Within r²SCAN, KLaZrTiO6 in I-4 (ε_biax = -1.5% in the (001) plane) is found to have an elastic strain energy of 6.128 meV per atom and an average in-plane normal stress (+ tensile, − compressive) of -4.903 GPa.
ordered W0.5Mo0.5N in P3m1 (+2% biaxial strain in (0001), no Poisson relaxation) was studied in PBE (remark: doubtful), where its elastic strain energy equals 18.01 meV per atom.